{"compound": "Pt(111) with 0.9×10¹⁴ O/cm² on its terrace", "system": "etch step *Pt + *O → PtO(g) (the Pt is an adatom, and takes O from the terrace), A = 1.07 nm² per surface cell", "method": "transition-state theory on r²SCAN+rVV10", "remark": "not checked against measurements; its electronic state is in doubt; the products lie above the transition state", "decimal logarithm of the rate constant for surmounting the barrier (s⁻¹) at T = 25 °C": 3.2, "decimal logarithm of the rate constant for surmounting the barrier (s⁻¹) at T = 250 °C": 7.5, "decimal logarithm of the rate constant for surmounting the barrier (s⁻¹) at T = 600 °C": 9.7}
{"compound": "the transition state of the gas-phase reaction HfCp2Cl2 + HOSiH2OSiH2OH → Hf(OSiH2OSiH2OH)CpCl2 + CpH", "system": "singlet path, step 2 of 2; path: direct proton transfer from the second OH; second reactant: a molecular model of a pair of neighbouring silanols; surface modeled: silica", "method": "ωB97X-D3(BJ)", "absolute value of the imaginary frequency [1/cm]": 1021, "length of the additional Hf-O bond between the two reactants [angstrom]": 2.19, "Mayer bond order for the additional inter-reactant Hf-O bond": 0.52, "Hirshfeld group charge Q of the atoms originating from the first reactant [e]": 0.17}
{"compound": "gaseous (cyclopentadienyl)tris(dimethylamido)hafnium (HfCp(NMe2)3)", "system": "C atom (bonded to 3 H and N; one of 6 alike), isolated gas-phase molecule", "method": "r²SCAN ΔSCF on r²SCAN+rVV10 geometries", "remark": "its lab check passed, but lacked some of these elements", "C 1s photoelectron peak position on a vacuum-referenced binding-energy scale calibrated with one experimental line [eV]": 290.74, "ΔBE(C 1s) vs. gas-phase CH₄ (reference C bonded to 4 H) [eV]": -0.10, "C 1s initial-state shift vs. C bound to 4 H in CH₄(g) [eV]": 0.88, "final-state contribution to the C 1s core-level shift relative to C bonded to 4 H in gas-phase CH₄ [eV]": -0.98}
{"compound": "aqueous conversion of [Ce(NH2OH)(H2O)7]³⁺ (dodecahedral, doublet, ligand bound by 1 O on N, protonated at amine N) to [Ce(NH2OH)(H2O)6]³⁺ (capped trigonal prismatic, doublet, ligand bound by 1 O on N, protonated at amine N)", "system": "balanced by liquid water; ligand, in any protonation state: hydroxylamine", "method": "ωB97M-V/SMD//B3LYP-D4 with no outer waters", "remark": "not checked against measurements", "standard Gibbs energy change at 25 °C [kJ mol⁻¹]": 4.2}
{"compound": "clean Ru(0001) surface", "system": "reaction [C7H5O]* + HfCl4 → Cl* + [C7H5O]HfCl3* at a full inhibitor layer of benzaldehyde (bound by benzaldehyde → C7H5O* + ½ H2; 2.5 per nm²), at a gas pressure of 10 Pa, in a 1.57 nm² simulation cell", "method": "transition-state theory on r²SCAN+rVV10", "remark": "not checked against measurements; an unconfirmed saddle; with estimated vibrations", "Ea(from adsorbed state, 250 °C) in the Arrhenius rate law [eV]": 1.11, "log10 of the prefactor of the reaction from the adsorbed state in s⁻¹ at 250 °C": 13.1, "lg(k/s⁻¹) for the reaction starting from the adsorbed state, 250 °C": 2.5, "common logarithm of the rate coefficient for the reverse process (per second) at 250 °C": 1.6, "log10(r_fwd / s⁻¹) per site at 250 °C, reverse reaction neglected": 1.0}
{"compound": "clean NiSi(010) surface (indexed in Pnma with b as the shortest axis)", "system": "F atom (bonded to Si of the surface) of reacted hexafluorobutadiene (split into C4F5 (on Ni and Si) and F (on Si)), areal coverage of 0.89 per square nanometer", "method": "r²SCAN ΔSCF on r²SCAN+rVV10 geometries", "remark": "not checked against measurements; the thin slab distorts; the surface is metastable, as it has a lower form; other products may be lower", "F 1s CLS w.r.t. C-bound F in C₄F₆(g) (heavy-neighbour distance 1.35 Å, adsorbate-free surface WF added) [eV]": -4.02, "initial-state part of the F 1s shift (relative to F bonded to C in gaseous C4F6, 1.35 Å from its heavy neighbour, after adding the adsorbate-free surface's work function) [eV]": -1.28, "final-state (screening) part of the F 1s shift (relative to F bonded to C in gaseous C4F6, 1.35 Å from its heavy neighbour, after adding the adsorbate-free surface's work function) [eV]": -2.74}
{"compound": "an isolated pair of neutral Rh and Sb atoms", "system": "lowest electronic state found, head-on collision, by centre-of-mass energy", "method": "scalar-relativistic Hartree-Fock", "remark": "not checked against measurements", "internuclear separation at closest approach for E = 3 eV [angstrom]": 2.024, "internuclear separation at closest approach for E = 10 eV [angstrom]": 1.766, "internuclear separation at closest approach for E = 30 eV [angstrom]": 1.516, "internuclear separation at closest approach for E = 100 eV [angstrom]": 1.232, "internuclear separation at closest approach for E = 300 eV [angstrom]": 0.970, "internuclear separation at closest approach for E = 1000 eV [angstrom]": 0.714}
{"compound": "non-crystalline In–Ga–Zn oxide with [In]:[Ga]:[Zn] = 3:1:2", "system": "O atom (bonded to 2 In and 1 Ga; 3.30 Å from the defect) at interstitial H (charge -1; as H on metal; nearest metals In at 1.7 Å, Ga at 1.9 Å, Zn at 2.9 Å, Ga at 3.0 Å and Ga at 3.2 Å)", "method": "r2SCAN meta-GGA", "remark": "not checked against measurements; a learned potential made the glass; usually not the lowest form at this charge; without the cell's charged background, about 0.2 eV higher per unit of positive charge; with the core hole its sign may differ", "O 1s BE shift (initial state only) vs. mean O BE of the defect-free film [eV]": 0.45, "defect-induced initial-state shift in the O 1s binding energy of the same atom [eV]": 0.12}